Simulation summary

We ran r²SCAN on SrPtIn in No. 189 and found that its ΔE<sub>f</sub> is -0.9 eV atom⁻¹.

When Cd<sub>2</sub>OSe in No. 36 is calculated with HSE (remark: doubtful: it includes the strain energy of another functional's geometry), the ΔE<sub>f</sub> is -0.8 eV atom⁻¹.

When PbSn<sub>2</sub>SSe<sub>2</sub> in No. 139 is calculated with GGA-PBEsol, the ΔE<sub>f</sub> is -0.5 eV atom⁻¹.

We ran r²SCAN on BaSrGeS<sub>4</sub> in No. 11 and found that its ΔE<sub>f</sub> is -1.7 eV atom⁻¹.

We ran GGA-PBEsol on ZnSnBiSb in Cc and found that its ΔE<sub>f</sub> is 0.0 eV atom⁻¹.

We ran MACE-MPA-0 (machine-learned potential) on Ba2Cu3Se2O2 in I4/mmm and found that its ΔE<sub>f</sub> is -1.3 eV atom⁻¹.

We ran DFT-LDA on InAl2Sb3 in Cc (remark: doubtful: it includes the strain energy of another functional's geometry) and found that its ΔE<sub>f</sub> is -0.1 eV atom⁻¹.

We ran GGA-PBEsol on ordered ZnS<sub>0.8</sub>Se<sub>0.2</sub> in No. 82 and found that its ΔE<sub>f</sub> is -0.8 eV atom⁻¹.

We ran HSE on NiI<sub>3</sub> in No. 150 (remark: doubtful: it includes the strain energy of another functional's geometry) and found that its ΔE<sub>f</sub> is -0.2 eV atom⁻¹.

We ran GGA-PBEsol on ordered Sr<sub>2</sub>Mg<sub>0.5</sub>Zn<sub>0.5</sub>Sb<sub>0.5</sub>As<sub>1.5</sub> in No. 8 and found that its ΔE<sub>f</sub> is -1.0 eV atom⁻¹.

When Mg<sub>2</sub>NiS<sub>4</sub> in No. 65 is calculated with BEEF-vdW, the ΔE<sub>f</sub> is -0.9 eV atom⁻¹.

When Rh3Ga in Pm-3m is calculated with DFT-LDA, the ΔE<sub>f</sub> is -0.2 eV atom⁻¹.

We ran r²SCAN on La<sub>3</sub>Au<sub>2</sub>Ag<sub>3</sub> in No. 189 and found that its ΔE<sub>f</sub> is -0.5 eV atom⁻¹.

When BaAu2SnSb in I-4m2 is calculated with r²SCAN, the ΔE<sub>f</sub> is -0.6 eV atom⁻¹.

We ran PET-OMAD-S (machine-learned potential) on Y2Sn3Si in C2221 and found that its ΔE<sub>f</sub> is -0.4 eV atom⁻¹.

When Hf<sub>3</sub>Zr<sub>3</sub>GaBi<sub>2</sub> in No. 189 is calculated with vdW-DF3-opt2 (remark: doubtful: it includes the strain energy of another functional's geometry), the ΔE<sub>f</sub> is -0.4 eV atom⁻¹.